Simulation summary

r2SCAN+rVV10 predicts that a free-standing (011) film of 8 cation layers cut from non-polar orthorhombic (Pbcn) Hf0.5Zr0.5O2 (indexed on a 4.9 × 5.7 × 5.2 Å cell, Hf and Zr in alternate planes, with 3 H2O taken up on each face per 38 Å² cell) (remark: this method missed its lab check) has a surface energy per unit area (mean of both faces, relative to the crystal and free H2O at 0 K) of -0.12 J m⁻² and a ΔE_ads per H2O vs. the bare slab (exothermic if negative) of -1.642 eV.

r2SCAN on r2SCAN+rVV10 geometries gives the 10-cation-layer rutile (P42/mnm) GeO2(101) slab in vacuum (no adsorbates) (remark: not checked against measurements) a surface energy per unit area (mean of both faces) of 1.79 J m⁻², a formation energy from the bulk rutile polymorph (P42/mnm) of 259.0 meV per cation and an unsigned vacuum potential jump ΔV_vac between opposite faces of 0.01 eV.

one-shot HSE06 on r2SCAN+rVV10 orbitals and geometries gives an antipolar o-HfO2 (100) film (Pbca, freestanding, 2 cation layers thick) (orientation given in the axes of a 10.0 × 5.2 × 5.0 Å cell, both faces clean) (remark: not checked against measurements; it may have no barrier to the lower form; only metastable) a surface energy per unit area (mean of both faces) of 1.78 J m⁻² and an E_rel (reference: bulk monoclinic P21/c) of 1521.6 meV per cation.

r2SCAN on r2SCAN+rVV10 geometries gives a free-standing ZrO2 slab (parent phase: tetragonal P42/nmc, orientation: (110), cation layers: 6) (indexed in a 3.6 × 3.6 × 5.2 Å basis, double-sided HCl adsorption, 1 per side per 26 Å² cell) (remark: not checked against measurements; it may have no barrier to the lower form; only metastable) a surface energy per unit area (mean of both faces, relative to the crystal and free HCl at 0 K) of 0.86 J m⁻² and a relative energy (references: bulk monoclinic P21/c and free HCl, 0 K) of 316.4 meV per cation.